Crystal & Space group & Case & Method & Result \\
\hline
yttrium platinum germanide (YPt2Ge2) & P4/nmm & neutral C in an interstitial position (C_i), 30 atoms per supercell & vdW-DF3-opt2 & electronic DOS in a window of about ±0.4 eV centered on the Fermi energy 0.448 states/eV per atom \\
TiTaMo2 intermetallic & P4mm & (110) facet, 6.7 Å thick layer & PBEsol & electronic DOS in a window of about ±0.2 eV centered on the Fermi energy 1.224 states/eV per atom \\